Simulation summary

* MoMn2B2C [Cmmm, No. 65]: PBE net spin moment 0.00 μ_B/atom
* MnNpF6 [Fm-3m, No. 225]: r2SCAN+U cell volume per atom 19.5 Å3/atom
* TiNb2 [I4/mmm, No. 139]: PBE cell volume per atom 17.8 Å3/atom
* Cs2TlVF6 [Fm-3m]: HSE06 calculated energy gap 3.67 eV